Calculated properties

* rhombohedral Ac3Pt8Au (space group R3m): DFT-r2SCAN magnetic moment per atom 0.00 μB/atom
* cubic Hf6Co7Al16 (space group Fm-3m): r²SCAN+rVV10 crystal density 7.55 g/cm³, energy relative to competing phases -8 meV atom⁻¹, E_coh per atom 5.19 eV atom⁻¹, DOS(E_F) 0.56 per eV per atom
* chalcopyrite AgGaS2 (space group I-42d): DFT-PBEsol bulk modulus B 72 GPa [observed: bulk modulus = 67 GPa (chalcopyrite)]
* monoclinic HfTeSe4 (space group P2/m): G0W0@r²SCAN computed QP gap at the G0W0 level 1.32 eV
* rhombohedral Sr3TeO6 (space group R-3): DFT-r2SCAN formation energy from the elements -2.54 eV atom⁻¹
* orthorhombic Ta2Ni3Se8 (space group Pbam): r²SCAN+rVV10 crystal density 7.21 g/cm³, energy relative to competing phases -31 meV atom⁻¹, E_coh per atom 4.76 eV atom⁻¹
* Hf5Sn3C (space group P63/mcm): DFT-r2SCAN formation energy from the elements -0.61 eV atom⁻¹
* Pd7InSi2 (space group I4/mmm), neutral Si vacancy, Si-rich: DFT-r2SCAN formation energy E_f 2.63 eV